Simulation summary

When Na<sub>2</sub>Te (space group P6<sub>3</sub>/mmc) (at 0.5 GPa) is calculated with PBE0+D4, the theoretical band gap is 2.37 eV. We ran GGA-PBEsol on Ga<sub>2</sub>AlAs<sub>2</sub>Sb (space group P3m1) and found that its ΔH<sub>f</sub> is -0.26 eV per atom. We ran PW91 on InGa<sub>4</sub>P<sub>2</sub>Sb<sub>3</sub> (space group R3m) (remark: doubtful: it includes the strain energy of another functional's geometry) and found that its ΔH<sub>f</sub> is -0.19 eV per atom. We ran PET-MAD-S 1.6+D3(BJ) (machine-learned potential) on BiAlSe<sub>2</sub>Te (space group R3m) (remark: without LO-TO splitting) and found that its highest optical phonon frequency at Γ is 306 1/cm. We ran GW (G0W0@PBE) on GaAlSb<sub>2</sub> (space group P3m1) and found that its theoretical band gap is 0.64 eV. When YAg<sub>3</sub>C (space group Pm-3m) is calculated with LDA (remark: without LO-TO splitting), the highest optical phonon frequency at Γ is 442 1/cm. We ran GGA-PBE on FeCo<sub>7</sub> (space group Fmmm) (-3% biaxial strain in the (010) plane) and found that its a is 4.844 Å, its lattice parameter b is 7.316 Å, its unit cell dimension c is 9.709 Å, its calculated density is 9.042 g/cm³, its nearest-neighbor distance averaged over all atoms is 2.405 Å and its shortest center-to-vertex distance in the Fe coordination polyhedron is 2.422 Å. When IrAu (space group Pm-3m) is calculated with BLYP (remark: doubtful), the volume per atom is 17.1 Å³/atom. We ran PBE+D3(BJ) on In6Te2Se3S (space group Cm) and found that its shortest center-to-vertex distance in the S coordination polyhedron is 2.546 Å and its d<sub>max</sub> from S to its first coordination shell is 2.581 Å. We ran GGA-PBE on ScPb2TaO6 (space group Amm2) (-2% biaxial strain in the (001) plane) and found that its d<sub>max</sub> from Pb to its first coordination shell is 2.462 Å and its strain along the (001) plane normal is 1.617 %. When SnSe (space group Cmcm) (on the lattice of PbSe) is calculated with rev-vdW-DF2, the nearest-neighbor distance averaged over all atoms is 2.733 Å and the mean distance between the tin site and the 5 closest atoms is 3.024 Å. We ran SevenNet-l3i5 (machine-learned potential) on a two-dimensional crystal of Bi<sub>2</sub>Se<sub>3</sub> and found that its average in-plane Young's modulus Y<sub>2D</sub> is 45.16 N/m.